- V(PO4)Cl (C2/c): r2SCAN+U splitting between the top valence band and the next same-spin band 0.00 eV
- CsLiNpCl6 (P-31c): r2SCAN+U hull distance 11 meV/atom, density 3.15 g/cm³
- Cs3(O2)2 (Fdd2): r2SCAN+rVV10 magnetization M 0.14 μ_B/atom
- RuPdPt2 (R-3m): DFT-r2SCAN shortest Ru–Pt bond length 2.69 Å, shortest Pd–Pd distance 2.76 Å
- Ga2SnBi (P2_1/m): r2SCAN+rVV10 avg. Bader vol. (Ga) 19.9 Å^3, avg. Bader vol. (Sn) 27.2 Å^3, avg. Bader vol. (Bi) 32.5 Å^3
- Hf3Ru4Ge (Pmmm): DFT-r2SCAN average imaginary part of the interband relative permittivity (800–2500 nm) 25
- AgSbOS (Pbcm): r2SCAN+SOC valence-band spin splitting Δ_v 0.00 meV, valence-band spin-splitting constant 0.00 eV Å, conduction-electron spin splitting 0.00 meV, spin-splitting parameter α of the conduction band 0.00 eV Å
- Y2CoPdGe4 (Amm2): DFT-r2SCAN R(450 nm) 47 %, R(550 nm) 45 %, R(633 nm) 45 %, R(650 nm) 46 %
- CsPdPuCl6 (P312): r2SCAN+U V/N 35.2 Å³ per atom
- MnCo2Zn (P4/mmm): DFT-r2SCAN real part of the dielectric function at 633 nm 2.2, optical dielectric constant (imaginary part, 633 nm) 24
- Rb4SnO4 (P-1): DFT-r2SCAN elastic constant C45 -1.9 GPa, elastic constant C46 0.3 GPa, elastic constant C56 -0.1 GPa
- Ti2TaPb (P4/mmm): DFT-r2SCAN Bader partial charge averaged over Ti sites 0.91 e, Bader partial charge averaged over Ta sites -0.72 e, Bader partial charge averaged over Pb sites -1.09 e